{"compound": "In3La", "space_group": "I4/mmm, tetragonal", "method": "LDA", "mean atomic volume [Å^3/atom]": 26.0}
{"compound": "InO (indium monoxide)", "space_group": "I4/mmm, tetragonal", "system": "biaxial ε∥ = +2%, (001) plane", "method": "MS2", "mean atomic volume [Å^3/atom]": 18.7}
{"compound": "HfMoNiTi", "space_group": "P4mm, tetragonal", "method": "vdW-DF3-opt2", "mean atomic volume [Å^3/atom]": 15.6}
{"compound": "Al4PtSi", "space_group": "P4/mmm, tetragonal", "method": "r2SCAN", "mean atomic volume [Å^3/atom]": 17.4}
{"compound": "AgAs2CuSr2", "space_group": "P-6m2, hexagonal", "method": "PBEsol", "mean atomic volume [Å^3/atom]": 23.0}
{"compound": "Hf2PdSb3", "space_group": "P-4m2", "method": "MACE-MPA-0 (machine-learned potential)", "mean atomic volume [Å^3/atom]": 21.8}
{"compound": "GeC (germanium carbide)", "space_group": "R3m, rhombohedral", "method": "r2SCAN", "mean atomic volume [Å^3/atom]": 11.9}
{"compound": "CdS2Sn", "space_group": "R-3m, rhombohedral", "method": "MACE-MPA-0 (machine-learned potential)", "mean atomic volume [Å^3/atom]": 22.9}
{"compound": "AsIn5Sb4", "space_group": "Cm, monoclinic", "method": "r2SCAN", "mean atomic volume [Å^3/atom]": 33.8}
{"compound": "BaPdCuGa", "space_group": "R3m", "system": "-3% biaxial strain in the (0001) plane", "method": "PET-OMAD-S (machine-learned potential)", "mean atomic volume [Å^3/atom]": 21.9}
{"compound": "AgLiO2", "space_group": "C2/c, monoclinic", "method": "HSE06", "mean atomic volume [Å^3/atom]": 11.9}
{"compound": "Hg2Cd3S4Se", "space_group": "R3m", "system": "+3% biaxial strain in the (0001) plane", "method": "HSE06", "mean atomic volume [Å^3/atom]": 27.3}